crystal	space group	system	method	remark	result
zinc blende BAs	-	Li_{i} migration, path: the lowest for long-range travel, charge +1	r²SCAN	not checked against measurements	migration barrier 1.39 eV; activation volume for migration (positive when the barrier increases with pressure) 2.8 Å^3; strain derivative of the migration barrier for biaxial strain in the (001) plane (tensile positive) -38 meV/%; smallest signed change in migration barrier per unit tensile strain over all orientations, uniaxial stress along [110] -42 meV/%; (∂Em/∂ε)_max over orientations, uniaxial stress along [110], tension positive 5 meV/%
trigonal W2C	#162	vacancy-mediated migration of copper, occupying the W lattice site, associated with a missing W atom	PBEsol on r2SCAN geometries	not checked against measurements; activation energies built on it missed their lab check	activation energy for migration in the [001] direction 2.78 eV; Em (3D), upper bound 3.06 eV; highest transition-state energy among the impurity hops, referenced to the ground-state impurity–vacancy complex 2.70 eV